Within GGA-PBEsol, the Zr$_{Sr}$ defect in strontium nickel zinc phosphide Sr$_2$NiZn$_2$P$_3$ (P6$_3$/mmc, No. 194) (1 in 12) is found to have a substitutional energy of 0.2 eV. Within r²SCAN+D3(BJ)-ATM, the Sc$_{Y}$ defect in lanthanum yttrium lutetium oxide La$_2$Y$_2$Lu$_2$O$_9$ (P-3m1, No. 164) (1 in 6) is found to have a substitutional energy of 0.6 eV. Fe substituting for Cu (next to 3 In and 6 Y) in YCuIn (P31m) (1 in 9) was studied in HSE, where its substitutional energy equals 0.9 eV. The Sb$_{Se}$ defect (6-fold site) in rubidium barium tin selenide Rb$_2$BaSn$_2$Se$_4$ (C2/m, No. 12) (1 in 12) was studied in PET-MAD-S 1.6 (machine-learned potential), where its substitutional energy equals 1.8 eV. The Ti$_{Sc}$ defect in intermetallic ScPdNiGa (F-43m, No. 216) (1 in 8) was studied in r²SCAN+SOC, where its substitutional energy equals 0.4 eV. The W$_{Ti}$ defect (site 4 of 5) in Ti$_5$VC$_2$N$_4$ (Cm, No. 8) (1 in 15) was studied in r²SCAN+SOC (remark: doubtful: it includes the strain energy of another functional's geometry), where its substitutional energy equals 3.9 eV. Within vdW-DF2, the Zr$_{Pd}$ defect in delafossite PdCoO$_2$ (1 in 7) is found to have a substitutional energy of -3.8 eV. The Mg$_{Al}$ defect (site 3 of 4) in GaAl$_2$N$_2$P (P3m1, No. 156) (1 in 16) was studied in PET-OMAD-S (machine-learned potential), where its substitutional energy equals 0.3 eV. Nb substituting for Zr (14-fold site) in ZrCoSi2 (Immm) (1 in 8) was studied in GGA-PBEsol (remark: doubtful: it relaxed to a cell whose proportions differ from the given one's by over 8%), where its substitutional energy equals 1.7 eV. Within r²SCAN+rVV10, the Ti$_{Nb}$ defect (site 1 of 3) in intermetallic Nb$_5$Mo (P4/mmm, No. 123) (1 in 20) is found to have a substitutional energy of 0.2 eV. Within r²SCAN, the Ag$_{Cu}$ defect in Cu$_2$CdSnSe$_2$Te$_2$ (Fmm2, No. 42) (1 in 8) is found to have a substitutional energy of 0.1 eV. Within optB88-vdW, Br substituting for S (site 1 of 3) in Pt4S4SeTe3 (Cm) (1 in 12) (remark: doubtful: it includes the strain energy of another functional's geometry) is found to have a substitutional energy of 0.5 eV. A substitutional vanadium impurity at the Ti site (site 2 of 2) in intermetallic Ti$_2$Ir$_3$Rh$_3$ (P-6m2, No. 187) (1 in 6) was studied in PET-OMat-S (machine-learned potential), where its substitutional energy equals 0.8 eV. The As$_{Sb}$ defect in BaSb$_2$B$_2$O$_7$ (R32, No. 155) (1 in 8) was studied in GGA-PBEsol, where its substitutional energy equals -0.1 eV. Within GGA-PBEsol, the Te$_{S}$ defect in calcium silver gallium sulfide CaAg$_2$GaS$_4$ (I-42m, No. 121) (1 in 16) is found to have a substitutional energy of 0.8 eV. Within HSE, the Zn$_{Al}$ defect (site 1 of 2) in ordered Ga$_{0.25}$Al$_{0.75}$As (I-42m, No. 121) (1 in 15) (remark: doubtful: it includes the strain energy of another functional's geometry) is found to have a substitutional energy of 1.7 eV.